{"formula": "BaInGeH", "sg": "No. 156", "xc": "HSE06", "formation energy per atom [eV per atom]": -0.51}
{"formula": "ordered Sn₀.₁Ge₀.₈Si₀.₁", "sg": "No. 119", "case": "treated as non-magnetic", "xc": "r2SCAN", "formation energy per atom [eV per atom]": 0.03}
{"formula": "erbium thulium nitride (ErTmN₂)", "sg": "No. 166", "xc": "r2SCAN+rVV10", "formation energy per atom [eV per atom]": -2.17}
{"formula": "silver bismuth telluride (AgBiTe₂)", "sg": "No. 156", "xc": "PBEsol", "formation energy per atom [eV per atom]": -0.13}
{"formula": "Cs₂SbICl₅", "sg": "No. 123", "xc": "HSEsol", "formation energy per atom [eV per atom]": -1.41}
{"formula": "yttrium gallium iodide (YGaI)", "sg": "No. 164", "xc": "r2SCAN+rVV10", "formation energy per atom [eV per atom]": -1.23}
{"formula": "lithium thorium selenide (Li₂ThSe₃)", "sg": "No. 146", "xc": "rev-vdW-DF2", "formation energy per atom [eV per atom]": -1.49}
{"formula": "S₂O₃Br₃Cl", "sg": "No. 2", "xc": "r2SCAN+D4", "formation energy per atom [eV per atom]": -0.57}
{"formula": "double perovskite Ca₂MgWO₆", "xc": "PBE", "formation energy per atom [eV per atom]": -2.75}
{"formula": "Hf₂PbC MAX phase", "xc": "r2SCAN", "formation energy per atom [eV per atom]": -0.72}
{"formula": "CaPbP₂Se₆", "sg": "No. 4", "xc": "r2SCAN+rVV10", "formation energy per atom [eV per atom]": -0.74}
{"formula": "NiMn₂P₃O₉F₃", "sg": "No. 19", "xc": "r2SCAN+rVV10", "formation energy per atom [eV per atom]": -2.35}
{"formula": "Pb₃Te₂Se", "sg": "No. 44", "xc": "r2SCAN+rVV10", "formation energy per atom [eV per atom]": -0.54}
{"formula": "calcium iron oxide (CaFe₂O₄)", "sg": "No. 10", "xc": "r2SCAN", "formation energy per atom [eV per atom]": -2.03, "experiment": "CaFe2O4 (Pnma): formation enthalpy -363.37 kcal/mol (298 K)"}
{"formula": "KBiSI₂", "sg": "No. 11", "xc": "r2SCAN", "formation energy per atom [eV per atom]": -0.90}
{"formula": "U₄BC₃", "sg": "No. 12", "xc": "r2SCAN", "formation energy per atom [eV per atom]": -0.35}
{"formula": "potassium manganese sulfide (K₂Mn₃S₄)", "sg": "No. 12", "xc": "r2SCAN", "formation energy per atom [eV per atom]": -1.27}
{"formula": "RbGd₃O₄F₂", "sg": "No. 164", "xc": "r2SCAN+rVV10", "formation energy per atom [eV per atom]": -3.58}
{"formula": "spinel CdCr₂Se₄", "sg": "No. 227", "xc": "r2SCAN+rVV10", "formation energy per atom [eV per atom]": -0.83}
{"formula": "LaPdBi intermetallic", "sg": "No. 216", "xc": "r2SCAN", "formation energy per atom [eV per atom]": -1.10}
{"formula": "lanthanum platinum silicide (LaPt₂Si)", "sg": "No. 62", "xc": "r2SCAN", "formation energy per atom [eV per atom]": -1.15}
{"formula": "L21 Ru₂MnGa", "xc": "r2SCAN", "formation energy per atom [eV per atom]": -0.34}
{"formula": "POI₂Br", "sg": "No. 12", "xc": "rev-vdW-DF2", "formation energy per atom [eV per atom]": -0.59}
{"formula": "rock-salt SiC", "sg": "No. 225", "xc": "PBE", "formation energy per atom [eV per atom]": 0.54, "experiment": "SiC (phase not stated): formation enthalpy -65.3 kJ/mol (298 K, marked uncertain)"}
{"formula": "Mn3Rh4As", "sg": "R-3m", "xc": "r2SCAN+rVV10", "formation energy per atom [eV per atom]": -0.50}
{"formula": "Sc₂Zr₃Si₃C", "sg": "No. 193", "xc": "r2SCAN", "formation energy per atom [eV per atom]": -0.90}
{"formula": "KAg₃Cd(CN)₆", "sg": "No. 149", "xc": "r2SCAN", "formation energy per atom [eV per atom]": 0.20}
{"formula": "cerium nickel germanide (CeNiGe₃)", "sg": "No. 65", "xc": "r2SCAN", "formation energy per atom [eV per atom]": -0.60}
{"formula": "CuMn7O12", "sg": "P1", "xc": "r2SCAN", "formation energy per atom [eV per atom]": -1.92}
{"formula": "potassium ruthenium oxide (K₂RuO₄)", "sg": "No. 62", "xc": "r2SCAN", "formation energy per atom [eV per atom]": -1.47}
{"formula": "Ba2PdO2F2", "sg": "I4/mmm", "xc": "PBE", "formation energy per atom [eV per atom]": -2.52}
{"formula": "Na₄Zn₃Ge₂P₃", "sg": "No. 156", "xc": "r2SCAN+rVV10", "formation energy per atom [eV per atom]": -0.40}